DFT results

According to PBEsol ΔSCF on r²SCAN+rVV10 geometries, a surface Rh atom (bonded to 9 Rh, and to C of the adsorbate; 0.2 Å above the adsorbate-free surface's top heavy atom) beside reacted Cr(CO)6 (split into C4CrO4 (on Rh) and 2 × CO (on Rh)) on bare Rh(111) (coverage 1.01 per nm²) (remark: its lab check passed, but had no case like this; other products may be lower) has a BE(Rh 3d5/2) relative to the Fermi edge with single-line experimental calibration of 307.59 eV and a Rh 3d5/2 binding energy shift relative to the substrate peak of 0.37 eV.